DFT results

MgRuCuZn in Pmmm (+1.2% biaxial strain in the (001) plane) was studied in r2SCAN meta-GGA, where its density of states N(E) averaged over approximately EF ± 0.2 eV equals 0.417 states/eV per atom, its ⟨vF⟩ equals 4.501 10⁵ m/s, its ΔE vs. the undeformed cell equals 3.018 meV per atom and its average of the two in-plane principal stresses (tension taken as positive) equals 2.891 GPa.
Within vdW-DF-cx, Au2Cu3 in R-3m (on the lattice of Au2Ag3) is found to have a density of states N(E) averaged over approximately EF ± 0.2 eV of 0.319 states/eV per atom.
Within DFT-LDA, hafnium sesquioxide (Hf2O3) in C2/m, No. 12 ([010] axis strained uniaxially by +1.5%) is found to have a density of states N(E) averaged over approximately EF ± 0.2 eV of 0.366 states/eV per atom.
Mg4Pd2GaAl in P-6m2, No. 187 was studied in mBEEF, where its density of states N(E) averaged over approximately EF ± 0.2 eV equals 0.311 states/eV per atom.